DFT results

bulk SiGe (F-43m) in which 0.926% of the germanium sites are occupied by nitrogen (impurity density 2.2×10²⁰ cm⁻³), ordered alloy, neutral dopants in a periodic supercell, undoped r2SCAN lattice parameters, 3m site symmetry, without SOC | LAK on r2SCAN geometries (remark: not checked against measurements) | spin magnetic moment per dopant atom: 1 μB | magnetisation projected onto the N atom: 0.06 μB | magnetization on the sites adjacent to N: 0.26 μB
interstitial O near the interface of SiO2 on Si0.75Ge0.25(001) strained to Si, 3.7 Å into the amorphous SiO2 from interface 2, bonded to 1 O + 1 Si at charge 0, bonded to 2 Si at charge -2 | r2SCAN (remark: one site in one model; shallow levels aren't counted; the defect moves or rebonds away from this site; its depth differs with its charge) | stable charge state at the VBM of Si₀.₇₅Ge₀.₂₅: -1 e | most stable defect charge when the Fermi energy is at the bottom of the Si₀.₇₅Ge₀.₂₅ conduction band: -2 e